First-principles data

gallium aluminum nitride (GaAl$_7$N$_8$) (space group Cm), Pt$_\text{Al}$, ordered-alloy cell, site 2a, N coordination number 4, mean interatomic distance to these N atoms 1.90 Å | DD-RSH-CAM | minimum stable charge state -3 e
α-cristobalite SiO2(101) with 4.9 single silanols per nm², gain peak (mostly the symmetric C-H stretch of CH3 bonded to O) in the infrared difference spectrum (after less before, reacting groups only, field normal to the surface, 20 cm-1 line width) of the step O-H* + Si(nPr)(OMe)3 → O-Si(nPr)(OMe)2* + MeOH, 1.6 nm² cell | r2SCAN+rVV10 (remark: such values missed their lab check in r2SCAN+rVV10; the product may have lower forms) | vibrational frequency in the harmonic approximation 3005 1/cm